Computed values

In6TeS2Se3 (P3m1), P substituting for S (site 1 of 2), 25% P
functional: r²SCAN+D4
theoretical HOMO-LUMO gap: 0.000 eV

LiN3 (R-3m)
functional: GW (G0W0@r²SCAN)
theoretical smallest valence-to-conduction band gap at the same k-point: 7.611 eV

Hg2InSe (C2/m), (110) surface, 7.8 Å film
functional: PBEsol
EA: 4.12 eV

InGaAl2P4 (P2221), Si substituting for P (next to 4 Al), 1 in 16
functional: r2SCAN
substitution energy E_sub: 2.81 eV

Ti2CrTa3C6 (P-1), Si substituting for C (next to 2 Cr, 3 Ta and 1 Ti), 1 in 12
functional: HISS
total magnetic moment per cell: 2.069 μB
highest spin moment of any atom: 1.528 μB

AlVO4 (P2/c), neutral O vacancy (next to 1 Al and 2 V), 24-atom cell
functional: PBEsol
total magnetic moment per cell: 2 μB
highest spin moment of any atom: 0.521 μB

Y2SiSe (P4/mmm), neutral vacancy on the Y sublattice (next to 4 Se and 2 Si), periodic cell with 32 atoms
functional: PBEsol
average DOS within approximately ±0.4 eV of the Fermi level: 0.373 states/eV per atom

barium scandium silicide BaScSi (P4/nmm)
functional: PBEsol
volume per atom: 28.1 Å^3/atom

strontium zinc oxide Sr2Zn3O5, slab cut parallel to the (010) plane, slab thickness of about 8 Å, indexed in the ordered cell, Zn atoms nearest the surface replaced with Hg
functional: HSE06
EA: 3.21 eV

HfSn4SSe9, substitutional As impurity at the Se site (site 2 of 9) in a sheet, 1 of 18 replaced
functional: AM05
remark: doubtful
total magnetic moment per cell: 0.333 μB
highest spin moment of any atom: 0.168 μB

hafnium selenide HfSe2 (C2/m)
functional: HSE06+D3(BJ)
remark: doubtful
CBM effective mass: 0.37 m_0

cobalt nickel boride Co2NiB (I-4), (110) slab, slab thickness = 11.8 Å
functional: PBEsol
remark: doubtful: the cells may differ in a second way, such as a distortion that only some of them made, so their differences needn't come from the stated change
surface energy per unit area: 2.58 J m-2